{"compound": "FeRhSn₄", "space_group": "I422", "method": "r2SCAN", "tin 5p occupation number per atom": 2.5, "EF-referenced center of mass of the occupied Sn 5p partial DOS [eV]": -3.88}
{"compound": "Y5InSn2", "space_group": "I4/mcm", "method": "r2SCAN", "yttrium 4d occupation number per atom": 1.9, "EF-referenced center of mass of the occupied Y 4d partial DOS [eV]": -1.58, "indium 5s occupation number per atom": 1.2, "EF-referenced center of mass of the occupied In 5s partial DOS [eV]": -5.56, "indium 5p occupation number per atom": 2.8, "EF-referenced center of mass of the occupied In 5p partial DOS [eV]": -1.40}
{"compound": "CaFeLaO₆W", "space_group": "P1", "method": "r²SCAN+U", "lanthanum 5d occupation number per atom": 1.2, "occupied La 5d band centre relative to the VBM [eV]": -5.06, "lanthanum 4f occupation number per atom": 0.2, "occupied La 4f band centre relative to the VBM [eV]": -3.91, "iron 3d occupation number per atom": 6.2, "occupied Fe 3d band centre relative to the VBM [eV]": -3.96}
{"compound": "Ba₁₃In₂", "space_group": "P1̄", "method": "r2SCAN", "barium 5p occupation number per atom": 6.0, "EF-referenced center of mass of the occupied Ba 5p partial DOS [eV]": -14.68, "indium 5s occupation number per atom": 1.7, "EF-referenced center of mass of the occupied In 5s partial DOS [eV]": -4.93, "indium 5p occupation number per atom": 3.5, "EF-referenced center of mass of the occupied In 5p partial DOS [eV]": -0.81}
{"compound": "Co₂GaZr Heusler alloy", "method": "r2SCAN", "cobalt 3d occupation number per atom": 7.8, "EF-referenced center of mass of the occupied Co 3d partial DOS [eV]": -2.24, "zirconium 4d occupation number per atom": 3.3, "EF-referenced center of mass of the occupied Zr 4d partial DOS [eV]": -2.79, "gallium 4s occupation number per atom": 1.2, "EF-referenced center of mass of the occupied Ga 4s partial DOS [eV]": -7.55}
{"compound": "BaNi", "space_group": "R3̄m", "method": "r²SCAN+rVV10", "barium 5p occupation number per atom": 6.0, "EF-referenced center of mass of the occupied Ba 5p partial DOS [eV]": -14.01, "nickel 3d occupation number per atom": 9.0, "EF-referenced center of mass of the occupied Ni 3d partial DOS [eV]": -1.73}
{"compound": "Ca2LaMoO6", "space_group": "P21/c", "method": "r²SCAN+U", "lanthanum 5d occupation number per atom": 1.2, "occupied La 5d band centre relative to the VBM [eV]": -4.05, "lanthanum 4f occupation number per atom": 0.3, "occupied La 4f band centre relative to the VBM [eV]": -2.95, "molybdenum 4d occupation number per atom": 3.5, "occupied Mo 4d band centre relative to the VBM [eV]": -4.92}
{"compound": "RuTi₆Zn₅", "space_group": "Cmmm", "method": "r2SCAN", "titanium 3d occupation number per atom": 3.1, "EF-referenced center of mass of the occupied Ti 3d partial DOS [eV]": -1.67, "ruthenium 4d occupation number per atom": 7.4, "EF-referenced center of mass of the occupied Ru 4d partial DOS [eV]": -3.01, "zinc 3d occupation number per atom": 9.9, "EF-referenced center of mass of the occupied Zn 3d partial DOS [eV]": -7.43}
{"compound": "C₁₆H₁₂AgClN₂O₄S", "space_group": "P1̄", "method": "r²SCAN+rVV10", "nitrogen 2p occupation number per atom": 3.6, "occupied N 2p band centre relative to the VBM [eV]": -4.11, "hydrogen 1s occupation number per atom": 0.7, "occupied H 1s band centre relative to the VBM [eV]": -5.70, "sulfur 3p occupation number per atom": 3.9, "occupied S 3p band centre relative to the VBM [eV]": -2.83}
{"compound": "IrO₆PdRh", "space_group": "P3̄1c", "method": "r2SCAN", "oxygen 2p occupation number per atom": 4.8, "EF-referenced center of mass of the occupied O 2p partial DOS [eV]": -4.58}
{"compound": "Sr2Pt6GaB", "space_group": "R-3m", "method": "r2SCAN", "boron 2p occupation number per atom": 2.7, "EF-referenced center of mass of the occupied B 2p partial DOS [eV]": -4.98}
{"compound": "Ga₃RuY₂", "space_group": "R3̄m", "method": "r2SCAN", "yttrium 4d occupation number per atom": 2.1, "EF-referenced center of mass of the occupied Y 4d partial DOS [eV]": -2.31, "ruthenium 4d occupation number per atom": 7.4, "EF-referenced center of mass of the occupied Ru 4d partial DOS [eV]": -2.10, "gallium 4s occupation number per atom": 1.0, "EF-referenced center of mass of the occupied Ga 4s partial DOS [eV]": -6.89}
{"compound": "HgLu₂O₄", "space_group": "C2/m", "method": "r2SCAN", "oxygen 2p occupation number per atom": 5.0, "occupied O 2p band centre relative to the VBM [eV]": -2.05}
{"compound": "ClCrInO₄", "space_group": "C2/m", "method": "r2SCAN", "chlorine 3p occupation number per atom": 5.3, "occupied Cl 3p band centre relative to the VBM [eV]": -1.27, "oxygen 2p occupation number per atom": 4.7, "occupied O 2p band centre relative to the VBM [eV]": -2.15}
{"compound": "C₈H₄Cl₂S₈", "space_group": "C2/m", "method": "r²SCAN+rVV10", "carbon 2p occupation number per atom": 3.0, "hydrogen 1s occupation number per atom": 0.6, "EF-referenced center of mass of the occupied H 1s partial DOS [eV]": -6.67, "sulfur 3p occupation number per atom": 3.8, "chlorine 3p occupation number per atom": 5.6, "EF-referenced center of mass of the occupied Cl 3p partial DOS [eV]": -1.48}
{"compound": "Ba₂In₂Zn₁₅", "space_group": "R3̄m", "method": "r2SCAN", "indium 5p occupation number per atom": 3.3, "EF-referenced center of mass of the occupied In 5p partial DOS [eV]": -3.64}